DFT results

| compound | system | method | remark | lower limit on log10 of the uptake rate on the bare Si surface normalized to that on HfO₂ at 400 °C | lower limit on log10 of the uptake rate on the bare Si surface normalized to that on HfO₂ at 500 °C | lower limit on log10 of the uptake rate on the bare Si surface normalized to that on HfO₂ at 600 °C | upper bound on log10 of the ratio of the uptake rate on bare Si to that on HfO₂ at 400 °C | upper bound on log10 of the ratio of the uptake rate on bare Si to that on HfO₂ at 500 °C | upper bound on log10 of the ratio of the uptake rate on bare Si to that on HfO₂ at 600 °C |
|---|---|---|---|---|---|---|---|---|---|
| clean p(2×2)-reconstructed Si(100) surface with asymmetric dimers compared with amorphous HfO₂ bearing 6.7 OH groups per nm² | initial uptake of Ge2H6 with no inhibitor, under 10 Pa of precursor | transition-state theory on r2SCAN+rVV10 (no better than guessing on published processes) | this method missed its lab check on sticking probabilities; first steps on ideal surfaces, not a film's selectivity; one patch of a glass that a learned potential made; the limits are for a further step that takes 1 s or no time; this approach missed its lab check on selectivity; uptake on HfO2 is rough | 4.8 | 4.4 | 3.1 | 8.2 | 7.5 | 7.1 |